Computed values

Crystal & Case & Method & Remark & Principal ¹⁷⁵Lu hyperfine coupling smallest in magnitude [MHz] & Principal ¹⁷⁵Lu hyperfine value (middle in size) [MHz] & Principal ¹⁷⁵Lu hyperfine value (largest in size) [MHz] \\
\hline
monoclinic HfO$_{2}$ & substitutional Nb impurity at the Hf site next to a substitutional Lu impurity at the Hf site, charge -1, spin 1/2, about C1 symmetry, nucleus: Lu with 7 O at 2.15 to 2.34 Å, part of the defect, 3.29 Å from the atom with the most spin & hybrid DFT (HSE06) & the isotropic part lacks core polarization & 14.7 & 15.3 & 17.3 \\